compound	space group	case	theory	result
TaNbC2	Pmc2_1	at the lattice parameters of TaNbN2	revPBE	electronic density of states near the Fermi level (within about 0.2 eV) 0.593 states/eV per atom
ZrTiSi4	F222	-	DFT-LDA	electronic density of states near the Fermi level (within about 0.2 eV) 0.350 states/eV per atom
Hf4TiCN4	R3m	-	DFT (PBE)	electronic density of states near the Fermi level (within about 0.2 eV) 0.329 states/eV per atom
AgAl	P-6m2	-	r2SCAN meta-GGA	electronic density of states near the Fermi level (within about 0.2 eV) 0.210 states/eV per atom; avg. Fermi velocity vF 10.76 10⁵ m/s
Ir2Si	P6_3/mmc	at p = 20 GPa	r2SCAN meta-GGA	electronic density of states near the Fermi level (within about 0.2 eV) 0.425 states/eV per atom
TiMo3N2	Imm2	+2% isotropic strain within the (001) plane	DFT-LDA	electronic density of states near the Fermi level (within about 0.2 eV) 0.443 states/eV per atom; E(ε) − E(0) 17.77 meV/atom; average in-plane stress (σxx + σyy)/2 (tensile > 0) 11.66 GPa
AgZn	Pm-3m	at the lattice parameters of AgCd	revPBE	electronic density of states near the Fermi level (within about 0.2 eV) 0.289 states/eV per atom; avg. Fermi velocity vF 13.98 10⁵ m/s
YMnS3	Pm-3m	-	DFT (PBEsol)	electronic density of states near the Fermi level (within about 0.2 eV) 0.269 states/eV per atom; spin polarisation near the Fermi level -21.35 %; maximum local spin moment 3.136 μ_B